Simulation summary

[r2SCAN] SrPt₃Al₉ (R32): ε_2^inter(0.5 eV) = 45, ε_2^inter(0.75 eV) = 26, ε_2^inter(1 eV) = 19, ε_2^inter(1.25 eV) = 18, ε_2^inter(1.5 eV) = 14, ε_2^inter(2 eV) = 15
[r2SCAN] Sc₂Pd₉Te (P4/mmm): ε_2^inter(3 eV) = 14, ε_2^inter(5 eV) = 7.4
[r2SCAN] Sr₄AgAu (P4/mmm): ε_2^inter(0.5 eV) = 44, ε_2^inter(0.75 eV) = 33, ε_2^inter(1 eV) = 19, ε_2^inter(1.25 eV) = 18, ε_2^inter(1.5 eV) = 18, ε_2^inter(2 eV) = 9.2
[r2SCAN] Ni4Sb3Se5 (R3): ε_2^inter(3 eV) = 18, ε_2^inter(5 eV) = 6.9